DFT results

hexagonal Ti₂VC (P6₃/mmc) by HSE06 → calculated band gap 0.00 eV